Simulation summary

tetragonal Ta<sub>2</sub>NbHg in P4/nmm, no. 129 by r2SCAN meta-GGA -> crystal density 14.45 g cm⁻³, formation energy ΔE<sub>cp</sub> relative to the most competing phases 95 meV/atom, crystal binding energy relative to isolated atoms 5.61 eV atom⁻¹, total DOS at the Fermi energy 0.65 per eV per atom
monoclinic Sc<sub>2</sub>RuGe<sub>2</sub>(20-1) surface in C2/m, no. 12 by r2SCAN meta-GGA -> surface energy σ 1.08 J m-2